Simulation summary

amorphous oxide with a metal composition of In:Ga:Zn = 1:3:2, In atom (bonded to 6 O at 2.11 to 2.41 Å), pristine, quenched model 5 by r2SCAN with semicore states (remark: such values missed their lab check, which had only other elements; a learned potential made the glass) => C_Q(¹¹⁵In) 236 MHz
amorphous oxide with a metal composition of In:Ga:Zn = 3:1:1, In atom (bonded to 6 O at 2.14 to 2.28 Å), pristine, quenched model 2 by LAK on r2SCAN geometries (remark: such values missed their lab check, which had only other elements; a learned potential made the glass) => C_Q(¹¹⁵In) -173 MHz
amorphous In2O3, In atom (bonded to 6 O at 2.09 to 2.35 Å) (the higher in coupling of 2 such), pristine, quenched model 1 by LAK on r2SCAN geometries (remark: such values missed their lab check, which had only other elements; a learned potential made the glass) => C_Q(¹¹⁵In) 237 MHz
low-density a-InGaZnO4 (ρ = 5.24 g/cm³), In atom (bonded to 5 O at 2.06 to 2.25 Å), pristine, quenched model 5 by HSE06 on r2SCAN geometries (remark: such values missed their lab check, which had only other elements; a learned potential made the glass) => C_Q(¹¹⁵In) -176 MHz
amorphous oxide with a metal composition of In:Ga:Zn = 1:1:2, In atom (bonded to 5 O; 3.47 Å from the defect) at an O vacancy holding one H (charge +1; as H on metal; the missing O was bonded to 1 In and 2 Zn; nearest metals Zn at 1.8 Å, Zn at 1.9 Å, In at 2.8 Å, Zn at 2.8 Å and Zn at 3.3 Å) by LAK on r2SCAN geometries (remark: such values missed their lab check, which had only other elements; a learned potential made the glass) => C_Q(¹¹⁵In) 301 MHz
amorphous oxide with a metal composition of In:Ga:Zn = 2:2:1, In atom (with a share of the trapped electrons; neighbours O at 2.15, 2.18, 2.27, 2.31 and 2.39 Å; nearest metal In at 2.83 Å; 2.74 Å from the defect) at interstitial H (charge -1; as a hydroxyl; nearest metals Ga at 2.4 Å, In at 2.6 Å, In at 2.7 Å, In at 3.2 Å and In at 3.2 Å) by LAK on r2SCAN geometries (remark: such values missed their lab check, which had only other elements; a learned potential made the glass; metals trap two of the electrons, and in HSE06 such forms are almost never as stable as charge +1; includes a lasting rearrangement of the glass) => C_Q(¹¹⁵In) -272 MHz, ηQ 0.27
amorphous oxide with a metal composition of In:Ga:Zn = 5:1:3, In atom (bonded to 6 O; 3.34 Å from the defect) at interstitial H (charge -1; as H on metal; nearest metals Zn at 1.7 Å, Zn at 1.8 Å, Zn at 1.9 Å, In at 3.3 Å and In at 3.3 Å) by HSE06 on r2SCAN geometries (remark: such values missed their lab check, which had only other elements; a learned potential made the glass; usually not the lowest form at this charge) => C_Q(¹¹⁵In) 140 MHz
amorphous oxide with a metal composition of In:Ga:Zn = 2:1:2, In atom (bonded to 6 O; 3.82 Å from the defect) at interstitial H (charge -1; as H on metal; nearest metals Zn at 1.8 Å, In at 1.8 Å, Zn at 3.0 Å, Ga at 3.0 Å and In at 3.0 Å) by LAK on r2SCAN geometries (remark: such values missed their lab check, which had only other elements; a learned potential made the glass; usually not the lowest form at this charge; includes a lasting rearrangement of the glass) => C_Q(¹¹⁵In) 183 MHz
amorphous indium zinc oxide with an atomic In:Zn ratio of 1:3, In atom (bonded to 6 O; to 5 O without the defect; 2.68 Å from the defect) at interstitial H (charge -1; as a hydroxyl; nearest metals Zn at 2.3 Å, Zn at 2.4 Å, In at 2.7 Å, Zn at 2.7 Å and Zn at 2.8 Å) by HSE06 on r2SCAN geometries (remark: such values missed their lab check, which had only other elements; a learned potential made the glass; it may ionize in a larger cell; metals trap two of the electrons, and in HSE06 such forms are almost never as stable as charge +1) => C_Q(¹¹⁵In) -107 MHz
amorphous oxide with a metal composition of In:Ga:Zn = 4:1:1, In atom (bonded to 5 O and 1 H; to 5 O without the defect; 2.23 Å from the defect) at an O vacancy holding two H (charge 0; as two H on metals; the missing O was bonded to 4 In; nearest metals In at 2.2 Å, In at 2.2 Å, In at 2.2 Å, In at 2.3 Å and In at 3.7 Å) by LAK on r2SCAN geometries (remark: such values missed their lab check, which had only other elements; a learned potential made the glass; includes a lasting rearrangement of the glass; the sign means little, as η is near 1) => C_Q(¹¹⁵In) -208 MHz
amorphous indium zinc oxide with an atomic In:Zn ratio of 5:1, In atom (bonded to 6 O; 3.93 Å from the defect) at an O vacancy holding one H (charge +1; as H on metal; the missing O was bonded to 3 In; nearest metals In at 2.1 Å, In at 2.3 Å, In at 2.5 Å, In at 3.1 Å and In at 3.2 Å) by LAK on r2SCAN geometries (remark: such values missed their lab check, which had only other elements; a learned potential made the glass) => C_Q(¹¹⁵In) 93 MHz
amorphous indium zinc oxide with an atomic In:Zn ratio of 2:1, In atom (bonded to 5 O; to 6 O without the defect; 3.89 Å from the defect) at an O vacancy holding one H (charge +1; as H on metal; the missing O was bonded to 4 In; nearest metals In at 2.1 Å, In at 2.2 Å, In at 2.6 Å, In at 3.0 Å and In at 3.5 Å) by r²SCAN (remark: such values missed their lab check, which had only other elements; a learned potential made the glass) => C_Q(¹¹⁵In) 210 MHz, ηQ 0.80
amorphous oxide with a metal composition of In:Ga:Zn = 3:1:2, In atom (with a share of the trapped electrons; neighbours O at 2.05, 2.10 and 2.15 Å; nearest metal In at 2.81 Å; 3.07 Å from the defect) at interstitial H (charge -1; as a hydroxyl; nearest metals In at 2.6 Å, In at 2.6 Å, Ga at 2.7 Å, Zn at 2.8 Å and In at 3.1 Å) by HSE06 on r2SCAN geometries (remark: such values missed their lab check, which had only other elements; a learned potential made the glass; it may ionize in a larger cell; metals trap two of the electrons, and in HSE06 such forms are almost never as stable as charge +1) => C_Q(¹¹⁵In) 243 MHz, ηQ 0.82
amorphous indium gallium oxide with an atomic In:Ga ratio of 3:1, In atom (bonded to 6 O at 2.12 to 2.28 Å), pristine, quenched model 3 by HSE06 on r2SCAN geometries (remark: such values missed their lab check, which had only other elements; a learned potential made the glass) => C_Q(¹¹⁵In) 231 MHz
amorphous oxide with a metal composition of In:Ga:Zn = 4:2:3, In atom (bonded to 5 O; 2.93 Å from the defect) at interstitial H (charge -1; as H on metal; nearest metals In at 1.8 Å, Zn at 1.8 Å, Ga at 2.8 Å, In at 2.9 Å and Zn at 3.0 Å) by HSE06 on r2SCAN geometries (remark: such values missed their lab check, which had only other elements; a learned potential made the glass; usually not the lowest form at this charge) => C_Q(¹¹⁵In) -323 MHz
amorphous indium gallium oxide with an atomic In:Ga ratio of 1:1, In atom (neighbours O at 2.05, 2.14, 2.16, 2.19, 2.22 and 2.24 Å; nearest metal Ga at 2.91 Å; 3.42 Å from the defect) at an O vacancy (charge +2; the missing O was bonded to 1 In and 2 Ga; nearest metals Ga at 1.8 Å, In at 2.3 Å, Ga at 2.7 Å, Ga at 2.8 Å and In at 3.2 Å) by r²SCAN (remark: such values missed their lab check, which had only other elements; a learned potential made the glass; includes a lasting rearrangement of the glass) => C_Q(¹¹⁵In) -214 MHz, ηQ 0.59
amorphous oxide with a metal composition of In:Ga:Zn = 3:2:1, In atom (bonded to 6 O; 3.82 Å from the defect) at interstitial H (charge -1; as H on metal; nearest metals In at 1.9 Å, In at 2.0 Å, Ga at 2.8 Å, Ga at 3.0 Å and In at 3.5 Å) by r²SCAN (remark: such values missed their lab check, which had only other elements; a learned potential made the glass; the structure isn't a minimum in HSE06; usually not the lowest form at this charge) => C_Q(¹¹⁵In) -168 MHz, ηQ 0.61
amorphous In-Zn oxide (In:Zn = 1:1), In atom (neighbours O at 2.11, 2.11, 2.18 and 2.20 Å; H at 1.86 Å; nearest metal Zn at 3.03 Å; 1.86 Å from the defect) at an O vacancy holding one H (charge +1; as H on metal; the missing O was bonded to 2 In and 1 Zn; nearest metals Zn at 1.9 Å, In at 1.9 Å, In at 2.1 Å, Zn at 3.4 Å and Zn at 3.5 Å) by HSE06 on r2SCAN geometries (remark: such values missed their lab check, which had only other elements; a learned potential made the glass) => C_Q(¹¹⁵In) -167 MHz, ηQ 0.49
amorphous oxide with a metal composition of In:Ga:Zn = 1:2:1, In atom (bonded to 6 O; 3.65 Å from the defect) at an O vacancy holding one H (charge -1; as H on metal; the missing O was bonded to 1 In and 2 Ga; nearest metals In at 1.6 Å, Ga at 1.7 Å, Ga at 2.0 Å, Zn at 3.4 Å and In at 3.8 Å) by LAK on r2SCAN geometries (remark: such values missed their lab check, which had only other elements; a learned potential made the glass; metals trap two of the electrons, and in HSE06 such forms are almost never as stable as charge +1) => C_Q(¹¹⁵In) 199 MHz
amorphous oxide with a metal composition of In:Ga:Zn = 5:1:6, In atom (bonded to 5 O at 2.03 to 2.32 Å), pristine, quenched model 2 by r²SCAN (remark: such values missed their lab check, which had only other elements; a learned potential made the glass) => C_Q(¹¹⁵In) -247 MHz, ηQ 0.49
amorphous In-Ga-Zn oxide (In:Ga:Zn = 2:1:1), In atom (bonded to 6 O and 1 H; to 6 O without the defect; 2.32 Å from the defect) at interstitial H (charge -1; as H on metal; nearest metals Ga at 1.5 Å, In at 2.3 Å, In at 2.9 Å, In at 3.1 Å and In at 3.3 Å) by r²SCAN (remark: such values missed their lab check, which had only other elements; a learned potential made the glass; usually not the lowest form at this charge; includes a lasting rearrangement of the glass) => C_Q(¹¹⁵In) 168 MHz, ηQ 0.79
amorphous indium gallium oxide with an atomic In:Ga ratio of 1:5, In atom (bonded to 6 O; 3.26 Å from the defect) at an O vacancy (charge +2; the missing O was bonded to 2 In and 2 Ga; nearest metals Ga at 2.0 Å, In at 2.4 Å, In at 3.0 Å, Ga at 3.1 Å and In at 3.3 Å) by HSE06 on r2SCAN geometries (remark: such values missed their lab check, which had only other elements; a learned potential made the glass; includes a lasting rearrangement of the glass) => C_Q(¹¹⁵In) -368 MHz
amorphous In-Zn oxide (In:Zn = 1:2), In atom (bonded to 6 O; 3.49 Å from the defect) at an O vacancy (charge 0; the missing O was bonded to 2 In and 2 Zn; nearest metals In at 1.5 Å, Zn at 1.9 Å, In at 2.6 Å, Zn at 3.0 Å and Zn at 3.0 Å) by r²SCAN (remark: such values missed their lab check, which had only other elements; a learned potential made the glass; the sign means little, as η is near 1) => C_Q(¹¹⁵In) 118 MHz, ηQ 0.92